- dissociation of adsorbed CH3CH2OH into adsorbed CH3CH2O and H on Ru(0001) at an EtCp precoverage of 1.9 nm⁻², periodic surface cell of 1.59 square nanometres: harmonic transition-state theory on r2SCAN+rVV10//rev-vdW-DF2 (remark: the same calculation in rev-vdW-DF2 missed its lab check on clean surfaces' barriers; any barrier to entering the layer is left out) log10 of the reaction probability per collision from the gas (300 °C, if the layer doesn't block it) -1.1
- monoclinic hafnium oxide, Ir_Hf, most favourable atomic arrangement for each defect charge: DFT-HSE06 (remark: not checked against measurements) relaxation volume (charge 0) -1.6 Å³
- bond scission of adsorbed CNH2 that gives CNH* and H* on rhodium (111): RPBE//rev-vdW-DF2 (remark: not checked against measurements) reaction energy (each species adsorbed separately) 0.40 eV
- amorphous SiO2 with 4.1 OH per nm², tetrakis(dimethylamido)zirconium adsorbed, 1.45 nm² cell, gas at 10 Pa: transition-state theory on rev-vdW-DF2//r2SCAN+rVV10 (remark: not checked against measurements; one patch of a glass that a learned potential made; the slab has a lower form) log10 of the equilibrium fractional coverage by the intact molecule, ignoring reactions (250 °C) -5.7